Computed values

When LaPd2Ga5 (Immm) is calculated with DFT (r2SCAN), the average atomic basin volume of lanthanum from Bader analysis is 22.9 Å³, the average atomic basin volume of palladium from Bader analysis is 20.6 Å³ and the average atomic basin volume of gallium from Bader analysis is 16.7 Å³.

When SrEuSi2N4 (I-4) is calculated with DFT (r2SCAN), the conduction-band effective mass parallel to the ab plane is 2.1 mₑ and the m_e* along c is 1.2 mₑ.